{"compound": "single Zn atom on free-standing monolayer 1H-WSe2 with one Se of the top layer substituted by O", "system": "where it lands from below", "method": "r2SCAN+rVV10", "net Bader charge of Zn [e]": 0.05, "atomic moment of zinc by Hirshfeld analysis [μ_B]": 0.00, "net spin moment [μ_B]": 0.0, "shortest Zn–Se distance d_min [angstrom]": 3.44}
{"compound": "As vacancy near the Al2O3/GaAs(001) interface with As termination", "system": "3.6 Å into the GaAs from interface 1, the upper As-terminated (001) face of GaAs against Al2O3, at a site bonded to 4 Ga", "method": "HISS", "remark": "one site in one model; includes a wider rearrangement of the stack; the defect moves or rebonds away from this site; the same calculation in HSE06 missed its lab check", "(+3/+1) charge transition level above the VBM of GaAs [eV]": 0.09}
{"compound": "the reaction RhCl(PF3)2* → Rh(PF3)2* + Cl* on Rh(111) precovered with 7.6 CO per nm²", "system": "1.57 nm² cell", "method": "RPBE//rev-vdW-DF2", "activation energy (E_a) relative to the adsorbed reactant state [eV]": 0.19, "apparent activation energy relative to the gas-phase reactant [eV]": 0.29, "ΔE_TS relative to the clean surface (gas-phase reference for both) [eV]": 1.90}
{"compound": "[Ga(C3H4N2)2(OH)(H2O)3]2+ in water", "system": "octahedral, singlet, ligand bound by 2 ring N, protonated at ring N ×2; ligand, in any protonation state: pyrazole", "method": "B3LYP-D4/C-PCM with no outer waters", "shortest bond length from Ga to the ligand's ring N [Å]": 2.022, "longest bond length from Ga to the ligand's ring N [Å]": 2.036, "r(Ga-OH) [angstrom]": 1.873, "shortest Ga–OH2 bond length [angstrom]": 2.079, "max. gallium–water bond length r(Ga–O_w) [angstrom]": 2.094}
{"compound": "single Sc impurity atom in amorphous BN with sp² bonding", "system": "charge +3, Fermi level at mid-gap, mean over cells' lowest sites", "method": "HSE06 on r2SCAN geometries", "remark": "not checked against measurements; the glass is a bond-switching model; the glass settled further in some cells; this method may prefer other sites", "solution energy relative to a free Sc atom [eV]": -4.35}
{"compound": "pristine In0.5Ga0.5As (110) facet", "system": "surface In atom (bonded to 3 As, and to N of the adsorbate; 0.4 Å below the adsorbate-free surface's top heavy atom) beside intact adsorbed SiMe3(NMe2), coverage 0.69 per nm²", "method": "PBEsol ΔSCF on r2SCAN+rVV10 geometries", "remark": "its lab check passed, but had no case like this; the alloy is an ordered stand-in", "In 3d5/2 relative binding energy (substrate line set to zero) [eV]": 0.10}
{"compound": "the reaction Mo(C6H6)2* → Mo(cyclo[CCHCHCHCHCH])(C6H6)* + H* on Mo(321) precovered with 10.8 H per nm²", "system": "1.67 nm² cell", "method": "harmonic transition-state theory on optB88-vdW//rev-vdW-DF2", "remark": "the same calculation in rev-vdW-DF2 missed its lab check on clean surfaces' barriers; an adsorbate's ring lies on the surface, and has nearly left its metal; may be too fast, as any rise to the separated fragments isn't counted", "log10 of the forward rate coefficient in s⁻¹ at 200 °C": 6.4, "log10 of the forward rate coefficient in s⁻¹ at 300 °C": 7.5, "log10 of the forward rate coefficient in s⁻¹ at 400 °C": 8.3}
{"compound": "ligand-exchange intermediate for RhCl3(g) + GeH4(g) → RhHCl2(g) + GeH3Cl(g)", "system": "singlet, whose only reacting bonds are the old Rh-Cl and the new Rh-H", "method": "ωB97X-D3(BJ)", "r_Rh–Cl (bond cleaved in the reaction) [angstrom]": 2.27, "MBO(Rh–Cl) for the bond broken during the reaction": 0.84, "r_Ge–H (bond cleaved in the reaction) [angstrom]": 2.13, "MBO(Ge–H) for the bond broken during the reaction": 0.09, "d(Rh–H) for the bond formed by the reaction [angstrom]": 1.50, "Mayer bond order for the rhodium–hydrogen bond established in the course of the reaction": 0.80}
{"compound": "uncoated rutile-phase TiO2(110)", "system": "ordered monolayer of the sulfonic acid C6H6O3S (R-SO3H → RSO3* + H*, R = phenyl, H* on a surface anion)", "method": "r2SCAN+rVV10 on rev-vdW-DF2 geometries", "remark": "not checked against measurements; sensitive to the slab's thickness; a small difference, which magnifies errors; at one density or more, not every molecule is bonded to the surface; at one density or more, protons moved, so the layer isn't quite the equation's product", "reaction energy ΔE_r per molecule inserted into the monolayer (from 3.49 to 5.23 molecules/nm², negative if downhill) [eV]": -0.8}
{"compound": "amorphous Al2O3 on amorphous InGaZn4O7", "system": "O atom (bonded to 3 Al at 1.77 to 1.92 Å; 5.0 Å into the amorphous Al2O3 from the interface) in a stack", "method": "HSE06 ΔSCF", "remark": "atoms' shifts narrowly missed their lab check; one small model of the interface", "ΔBE(O 1s) vs. the amorphous Al2O3 interior mean [eV]": -0.36}
{"compound": "perovskite KNbO3", "system": "(110) film at 0% biaxial strain, space group R3m, pseudocubic axes a ≤ b", "method": "PBEsol", "remark": "not checked against measurements; one mode may be slightly unstable", "lattice parameter a [angstrom]": 4.005, "lattice parameter b [angstrom]": 4.007, "cell parameter along the c axis [angstrom]": 4.005, "V_cell/Z [Å3]": 64.26, "mean bridging-anion bond angle between neighbouring octahedra [deg]": 171.8, "largest absolute difference between a cell angle and 90° [deg]": 0.1}
{"compound": "adsorbate-free Pt(111) surface", "system": "ordered monolayer of the phosphonic acid C4H11O3P (R-PO(OH)2 → RPO3H* + ½ H2, R = butyl)", "method": "optB88-vdW on rev-vdW-DF2 geometries", "remark": "not checked against measurements; a small difference, which magnifies errors; at one density or more, includes a rearrangement of the surface", "reaction energy ΔE_r per molecule inserted into the monolayer (from 4.28 to 5.00 molecules/nm², negative if downhill) [eV]": -1.6}
{"compound": "gas-phase reaction Ni(tmeda)Cl2 + Cl → Ni(CH3N(CH2)CH2CH2N(CH3)CH3)Cl2 + HCl", "system": "tmeda: tetramethylethylenediamine", "method": "ωB97M-V//ωB97X-D3(BJ)", "remark": "spin-contaminated", "κ_Eck at 100 °C for the highest-lying TS": 1.9, "κ_Eck at 200 °C for the highest-lying TS": 1.5, "κ_Eck at 300 °C for the highest-lying TS": 1.3, "κ_Eck at 400 °C for the highest-lying TS": 1.2}
{"compound": "O2* → 2 O* on Me-amd-precovered Ru(0001) (3.1 Me-amd nm⁻²)", "system": "1.59 nm² cell, Me-amd: N,N'-dimethylacetamidinate", "method": "harmonic transition-state theory on r2SCAN+rVV10//rev-vdW-DF2", "remark": "the same calculation in rev-vdW-DF2 missed its lab check on clean surfaces' barriers", "log10 of the forward rate coefficient in s⁻¹ at 200 °C": 11.9, "log10 of the forward rate coefficient in s⁻¹ at 300 °C": 12.1, "log10 of the forward rate coefficient in s⁻¹ at 400 °C": 12.2, "300 °C reverse rate constant per site at unit coverages, log10(k/s⁻¹)": -19.9}
{"compound": "gas-phase dissociation W(C2Me2)(CO)5 → W(C2Me2)(CO)4 + CO", "system": "C2Me2: 2-butyne", "method": "B2GP-PLYP-D3(BJ)//ωB97X-D3(BJ)", "remark": "not checked against measurements", "0 K bond dissociation energy [eV]": 0.91}
{"compound": "amorphous HfO2 on amorphous InGaZnO4", "system": "O vacancy (charge 0; 1.9 Å into the amorphous HfO2 from the interface; nearest its centre are O at 1.0 Å, Hf at 2.3 Å and Hf at 2.3 Å) in a stack", "method": "PBEsol on HSE06 geometries", "remark": "atoms' shifts narrowly missed their lab check; one small model of the interface; includes a wider rearrangement of the stack; atoms move off their sites; the carrier is trapped on other atoms nearby", "initial-state O 1s BE with the defect minus that without it, for one atom 1.0 Å from the defect center [eV]": -0.09, "initial-state Hf 4f core-electron binding energy shift (ΔCEBE) induced by the defect on one atom lying 2.3 Å from its centre, the lower in value of 2 classes at that radius [eV]": -0.31, "defect-induced Hf 4f BE shift without final-state effects (one atom 2.3 Å from the defect center, higher signed value of the 2 site types there) [eV]": -0.16, "initial-state O 1s BE with the defect minus that without it, for one atom 2.5 Å from the defect center [eV]": 0.43, "initial-state Hf 4f BE with the defect minus that without it, for one atom 2.5 Å from the defect center [eV]": 0.48, "initial-state O 1s BE with the defect minus that without it, for one atom 2.8 Å from the defect center [eV]": -0.11}